Computed values

1. coesite (SiO2) (space group C2/c), Se substituting for O (site 2 of 5), 1 in 16: sX-LDA calculated widest gap near the Fermi level 4.647 eV, calculated gap between filled and empty levels 4.647 eV [experiment: undoped SiO2 (phase not stated): band gap 8.8 eV]